First-principles data

[r²SCAN+rVV10] MnC3Se [P-3m1]: energy of formation = -0.33 eV/atom
[DFT-r2SCAN] SrNi2Ge2 [I4/mmm, tetragonal]: energy of formation = -0.52 eV/atom
[DFT-r2SCAN] IrPS [Pmn21, orthorhombic]: energy of formation = -0.85 eV/atom
[DFT-PBE] BaCr2O4 [Fd-3m]: energy of formation = -2.03 eV/atom
[r²SCAN+U] Fe2O3 [P-31c, trigonal]: energy of formation = -1.67 eV/atom; vs experiment: Fe2O3 (R-3c): formation enthalpy -823 kJ/mol (298 K)
[r²SCAN+U] K2MnO4 [Fd-3m]: energy of formation = -1.56 eV/atom; vs experiment: K2MnO4 (orthorhombic, Pnma): formation enthalpy -1180 kJ/mol
[DFT-r2SCAN] LiAc2TaO6 [C2/m, monoclinic]: energy of formation = -3.39 eV/atom
[DFT-PBE] Er3Mo2B10 [P2/m]: energy of formation = -0.57 eV/atom
[DFT-PBE] SnO [P-43m, cubic]: energy of formation = -1.06 eV/atom; vs experiment: SnO (romarchite, P4/nmm): formation enthalpy -285.8 kJ/mol
[r²SCAN+rVV10] CoCrO4 [Cmcm, orthorhombic]: energy of formation = -1.68 eV/atom
[DFT-r2SCAN] LuCoBeSi [Cmc21, orthorhombic]: energy of formation = -0.47 eV/atom
[DFT-HSE06] Rb2PtAs2 [Cmcm]: energy of formation = -0.59 eV/atom
[DFT-PBE] Eu2AuAs [R-3m, rhombohedral]: energy of formation = -1.00 eV/atom
[DFT-r2SCAN] U7Si2As [Aea2, orthorhombic]: energy of formation = -0.34 eV/atom
[DFT-r2SCAN] Li2CuSn [F-43m, cubic]: energy of formation = -0.33 eV/atom
[DFT-r2SCAN] Y4Mg3Pt2 [P2/m]: energy of formation = -0.67 eV/atom